DFT results

CaCu₄Zn₄(1 0 1) surface (I4/m, no. 87), 3.8 Å film by r²SCAN -> surface energy γ 1.15 J/m^2
MgScRhPt(1 1 0) surface (F4̄3m, no. 216), 4.5 Å film by HSE06 (remark: doubtful: it includes the strain energy of another functional's geometry) -> surface energy γ 1.49 J/m^2
CaScAu₄(1 1 0) surface (P4/mmm, no. 123), 10.1 Å film by r²SCAN -> surface energy γ 0.83 J/m^2
Sr₂Pd₂Bi₃(1 0 0) surface (C2/m, no. 12), 15.9 Å film by r²SCAN -> surface energy γ 0.40 J/m^2
BaAgSi (P213), (001) surface, 10.2 Å film by PET-MAD-S 1.6 (machine-learned potential) -> surface energy γ 0.85 J/m^2
ordered Hf₀.₅Ti₀.₅B₂(1 0 0) surface (I4̄m2, no. 119), 9.5 Å film by SCAN+rVV10 (remark: doubtful: it includes the strain energy of another functional's geometry) -> surface energy γ 4.00 J/m^2
CsO₂Cl(1 0 0) surface (Cmcm, no. 63), 6.5 Å film by PBEsol -> surface energy γ 0.18 J/m^2
NbMoSi (Pnma), (001) surface, 12.0 Å film by PET-MAD-S 1.6 (machine-learned potential) -> surface energy γ 2.72 J/m^2